Calculated properties

Compound, Symmetry, Method, Remark, Magnetic moment per atom [μB per atom]
orthorhombic intermetallic CaNiSn2, No. 63, r2SCAN, -, 0.00
SrLaCuTiO6, Pmma, r²SCAN+U, -, 0.00
monoclinic cesium tin oxide (Cs6SnO), No. 12, r²SCAN+rVV10, -, 0.00
tetragonal titanium copper germanide (TiCuGe), No. 139, r2SCAN, -, 0.00
tetragonal strontium ruthenium hydride (SrRuH8), No. 119, r2SCAN, -, 0.00
orthorhombic rubidium telluride (RbTe3), No. 63, r²SCAN+rVV10, -, 0.00
trigonal Sr4Th8Sn3Bi4Sb5, No. 156, r²SCAN+rVV10, -, 0.00
cubic OsTeS, No. 198, r²SCAN+rVV10, -, 0.00
orthorhombic tungsten oxide (WO3), No. 62, HSE06, -, 0.00
triclinic Ag15AlSn7TcSe8S16, No. 1, r²SCAN+rVV10, -, 0.00
tetragonal Ti2TaCN2, No. 129, r2SCAN, -, 0.00
tetragonal lutetium magnesium hafnium nitride (Lu2MgHfN4), No. 139, r2SCAN, -, 0.00
Zr4Mn3Fe3Ni2, Amm2, r2SCAN, -, 1.07
orthorhombic calcium palladium oxide (CaPd2O5), No. 63, r2SCAN, -, 0.00
cubic Co3Sc2Si3O12, No. 230, r²SCAN+U, the magnetic order is undecided, 0.00
tetragonal intermetallic CoAg6Al2, No. 139, r2SCAN, the magnetic order is undecided, 0.08